{"formula": "CsRbAu2O2", "sg": "Fmm2", "xc": "HSE06 hybrid DFT", "calculated least direct gap [eV]": 2.66}
{"formula": "Li3Al", "sg": "P63/mmc", "xc": "DFT (PBE)", "density [g/cm³]": 1.16, "energy above competing phases [meV/atom]": 68, "cohesive energy [eV/atom]": 2.13, "states at Fermi level [per eV per atom]": 0.47}
{"formula": "cesium indium hydride CsInH4", "sg": "I-42m", "xc": "r2SCAN meta-GGA", "density [g/cm³]": 2.81, "energy above competing phases [meV/atom]": 46, "cohesive energy [eV/atom]": 2.20}
{"formula": "Sb2S3", "sg": "R-3m", "xc": "HSE06 hybrid DFT", "calculated band gap [eV]": 0.79, "experiment": "Sb2S3 (stibnite, Pnma): band gap = 1.72 eV"}
{"formula": "Cd5(BO3)3F", "sg": "Cm", "xc": "TASK", "calculated excess of the least direct gap over the band gap in TASK [eV]": 0.09}
{"formula": "iron molybdenum fluoride FeMoF6", "sg": "R-3", "xc": "r²SCAN with spin-orbit coupling in second variation", "orbital moment of the most magnetic atom in r2SCAN [μB]": 0.027}
{"formula": "lithium manganese chloride LiMnCl3", "sg": "C2/m", "xc": "r²SCAN+U", "largest atomic moment [μB]": 4.44, "magnetisation [T]": 0.00, "lead of parallel spins over the best other order [meV per magnetic atom]": -13}
{"formula": "Mg-Tl compound Mg5Tl", "sg": "Cm", "case": "treated as non-magnetic", "xc": "r2SCAN meta-GGA", "states at Fermi level [per eV per atom]": 0.36}
{"formula": "In5P3Te3", "sg": "Pmm2", "xc": "r²SCAN+rVV10", "shear modulus [GPa]": 23.3, "Young's modulus [GPa]": 60}
{"formula": "Eu-Cu compound EuCu2", "sg": "Imma", "xc": "r²SCAN+U, with Eu²⁺ and U = 5 eV", "band gap with the 4f electrons by r2SCAN+U [eV]": 0.00}
{"formula": "silver copper vanadium fluoride Ag2CuV2F14", "sg": "P21", "xc": "r²SCAN+U+rVV10", "volume [Å³ per atom]": 12.6}
{"formula": "LiGd4O2N3", "sg": "C2/m", "xc": "r2SCAN meta-GGA", "density [g/cm³]": 7.99, "energy above competing phases [meV/atom]": 50, "cohesive energy [eV/atom]": 6.02}
{"formula": "Sm4Fe3GeO12", "sg": "P-1", "xc": "HSE06 hybrid DFT", "remark": "4f levels left out", "calculated band gap [eV]": 1.87}
{"formula": "copper vanadium oxide CuV2O6", "sg": "I4122", "xc": "r2SCAN meta-GGA", "calculated band gap [eV]": 1.49}
{"formula": "ReNiOs", "sg": "P21/m", "xc": "r2SCAN meta-GGA", "magnetic moment [μB per atom]": 0.00}
{"formula": "orthorhombic perovskite FeSmO3", "xc": "HSE06 hybrid DFT", "remark": "4f levels left out", "calculated band gap [eV]": 3.62, "experiment": "optical gap = 2.06 eV"}